DFT (r2SCAN) predicts that Ti3Fe4Zn (P4/mmm, tetragonal) has an unscreened plasma frequency of 4.24 eV, an RMS Fermi velocity of 4.42 ×10⁵ m/s, a resistivity–mean free path product (ρλ) of 13.8 ×10⁻¹⁶ Ω m², a min. plasma freq. of 4.23 eV, a plasma frequency along the direction where it is highest of 4.26 eV and a figure of merit ρλ along the optimal transport axis of 13.6 ×10⁻¹⁶ Ω m².
DFT (r2SCAN) gives Fr2IrF6 (I4/mmm, tetragonal) a formation energy per atom of -2.41 eV/atom.